DFT results

When Nb$_2$Ni$_3$Pt$_3$ (R32, rhombohedral) is calculated with r2SCAN, the EFG tensor eigenvalue V$_{zz}$ for Pt is 12.9 ×10²¹ V/m² and the Pt quadrupolar asymmetry parameter η$_Q$ is 0.20.
When LaHfZrIr$_2$ (I-4m2, tetragonal) is calculated with r2SCAN, the magnitude of the Hf quadrupole coupling constant is 1733 MHz and the highest-frequency Hf NQR line is 371 MHz.